Computed values

Compound	Space group	System	experimental value	Functional	Remark	Result
SnKI₂Br	No. 123	-	-	SevenNet-0 (machine-learned potential)	-	volume 45 Å³ per atom
LaCrO₃ (lanthanum chromite)	No. 221	keeping the LaVO₃ lattice	unstrained LaCrO3 (Pnma): band gap = 3.21 eV (powder)	r2SCAN meta-GGA	-	theoretical bandgap 1.2 eV
Li4Nb3Mn3Te2O16	Cm	-2.4% uniaxial strain along [010]	-	DFT (PBE)	not the ground state	largest local magnetic moment (spin contribution) 3.999 μ_B; total energy per atom referenced to zero strain 4.278 meV atom⁻¹; σ (uniaxial, tension positive) -2.979 GPa
CrBr₂ (chromium(II) bromide)	No. 164	-	-	PBE+D3(BJ)	-	volume 25 Å³ per atom